Computed values

crystal  case  method  remark  thermodynamic threshold energy at 0 K [eV]
gas-phase DI channel e⁻ + C$_{2}$HF$_{5}$ → 2e⁻ + C$_{2}$F$_{5}$⁺ + H  parent molecule: pentafluoroethane  ωB97M-V//ωB97X-D3(BJ)  -  13.51
the gas-phase dissociative ionization e⁻ + Ru(allyl)Br(CO)3 → RuBr(CO)3 + allyl⁺ + 2 e⁻  -  ωB97M-V//ωB97X-D3(BJ)  not checked against measurements  10.55
ion-pair dissociation of gaseous MoF into Mo⁺ and F⁻ by electron impact  -  PBE0-D3(BJ)//ωB97X-D3(BJ)  not checked against measurements  8.64
formation of the SnH⁺/Br⁻ ion pair in electron collisions with free SnHBr molecules  -  ωB97M-V//ωB97X-D3(BJ)  not checked against measurements  7.27